- trigonal Al3 As3 B5 Sb5 (No. 156): LDA mean density of states in a window of roughly ±0.4 eV centred on EF 0.173 states/eV per atom
- cubic Co2 Mg1 Ta1 (No. 225), lattice fixed to that of MgTaRu2: HSE (remark: doubtful: the cells may be in different spin or electronic states, so their differences needn't come from the stated change) mean density of states in a window of roughly ±0.2 eV centred on EF 0.530 states/eV per atom, spin polarisation near the Fermi level 4.80 %
- LaNi3PtIn6 (Amm2): r²SCAN ΔHf -0.4 eV/atom
- orthorhombic Ge3 S1 Se2 Sn1 Te1 (No. 39): r²SCAN (remark: doubtful: it includes the strain energy of another functional's geometry) energy measured from that of the Pm ordering with an unlike-pair fraction of 62% 12.42 meV atom⁻¹
- tetragonal Ge4 Se3 Sn1 Te2 (No. 107), (110) plane strained biaxially by +2%: r²SCAN strain perpendicular to the (110) plane -0.144 %
- monoclinic C2 Fe1 P2 Ru3 Sc2 (No. 8), (100) plane strained biaxially by +1.6%: r²SCAN d_max from Sc to its first coordination shell 2.586 Å, strain perpendicular to the (100) plane -1.540 %
- Ca3CoNb2O9 (P-3m1): optB86b-vdW magnetic moment 0.1 μ_B/atom
- cubic Co1 Fe2 Sn1 (No. 216): GGA-PBEsol magnetic moment 1.4 μ_B/atom